Computed values

We ran r2SCAN+rVV10 on AuIn [No. 63] and found that its calculated band gap is 0.00 eV. Experimentally, AuIn (phase not stated) has a band gap of 0 eV (a metal, no gap). When RePt₂Au₂ [No. 164] is calculated with DFT (r2SCAN), the volume is 16.0 Å³ per atom. When Ti₂NiSn [No. 115] is calculated with DFT (r2SCAN), the density is 6.65 g/cm³, the energy above competing phases is 85 meV/atom, the cohesive energy is 4.71 eV/atom and the states at Fermi level is 0.31 per eV per atom. When ThCr2Si2-type LuIr2Si2 [I4/mmm] is calculated with DFT (r2SCAN), the net magnetic moment is 0.00 μB per atom. We ran PBEsol on SiO2: α-quartz with 2 O removed, structure e52329 and found that its energy from the start is -0.01 eV. We ran GW (G0W0 from r2SCAN) on Sr2SF2 [P-3m1] and found that its calculated band gap is 5.70 eV. We ran PET-OMATPES, in a cluster expansion on structures that the potential relaxed and DFT didn't on Ni₃₁Ge₆Si₆ [No. 150] (pair: Ge Si) (remark: not scaled to DFT) and found that its share of antisites at 1000 K by a learned potential's cluster expansion, scaled to DFT is 50 % and its ordering energy by a learned potential's cluster expansion, scaled to DFT is -1 meV per atom. We ran DFT (r2SCAN) on GaAlO3 [Pna21] and found that its binding energy of a hydrogen-like donor is 39.73 meV, its orbital radius of a hydrogen-like donor is 14.1 Å and its static permittivity that screens a point charge is 12.8. When Sc2RuAl [Fm-3m] is calculated with r2SCAN+rVV10, the density is 5.15 g/cm³, the energy above competing phases is 65 meV/atom, the cohesive energy is 5.27 eV/atom and the states at Fermi level is 0.53 per eV per atom. When Sc2Ni2In [P4/mbm] (compare: mixture) is calculated with BEEF-vdW against the same mixture, the energy in BEEF-vdW above the mixture of its competing phases is -19 meV per atom. We ran hybrid DFT (HSE06) on Cu₃I₂Cl [No. 62] and found that its calculated band gap is 2.75 eV. We ran RPBE on the Nd₄Ni₂PbSb₃(0 0 1) surface [No. 38] and found that its adsorption energy of H by RPBE is -0.12 eV, its adsorption energy of CH3 by RPBE is 1.34 eV and its adsorption energy of H less that of CH3 by RPBE is -1.46 eV.